Simulation summary

1. cubic indium monoarsenide (InAs) (F-43m), uniaxial tension along [111] superimposed on a constant hydrostatic pressure of 8 GPa, other stress components relaxed, stress and strain relative to the hydrostatic state: HSE06 on r2SCAN geometries (remark: on a coarse k-mesh that may miss the band edges) band gap at the r2SCAN maximum stress 0.00 eV
2. LiF (Fm-3m), in tension along [100], other stresses relaxed: HSE06 on r2SCAN geometries (remark: past the first instability in r2SCAN; on a coarse k-mesh that may miss the band edges) band gap at the r2SCAN maximum stress 10.54 eV
3. tetragonal titanium(IV) oxide (TiO$_{2}$) (P4$_{2}$/mnm), (111) cleavage, rutile structure, corrugated cleavage with 0.24 Å interlock, O termination on both fracture faces: DFT (r2SCAN) (remark: this cut was chosen for its relaxed work, and a flat one may break fewer bonds; on a k-mesh that may miss the band edges) calculated energy gap E$_{g}$ with the separation across the cleavage plane rigidly increased by 1.05 Å 1.12 eV, calculated energy gap E$_{g}$ with the separation across the cleavage plane rigidly increased by 1.4 Å 0.97 eV, calculated energy gap E$_{g}$ with the separation across the cleavage plane rigidly increased by 1.9 Å 0.92 eV, calculated energy gap E$_{g}$ with the separation across the cleavage plane rigidly increased by 2.6 Å 1.04 eV, calculated energy gap E$_{g}$ with the separation across the cleavage plane rigidly increased by 3.6 Å 1.25 eV
4. rhombohedral lithium metatantalate (LiTaO$_{3}$) (R3c), (01-12) cleavage, LiNbO$_{3}$-type lattice, fracture surfaces ending in Li and O respectively, their top layers 1.03 Å apart in the bulk: DFT (r2SCAN) (remark: on a k-mesh that may miss the band edges) calculated energy gap E$_{g}$ with the separation across the cleavage plane rigidly increased by 1.4 Å 1.47 eV, calculated energy gap E$_{g}$ with the separation across the cleavage plane rigidly increased by 1.9 Å 0.81 eV, calculated energy gap E$_{g}$ with the separation across the cleavage plane rigidly increased by 2.6 Å 0.19 eV, calculated energy gap E$_{g}$ with the separation across the cleavage plane rigidly increased by 3.6 Å 0.08 eV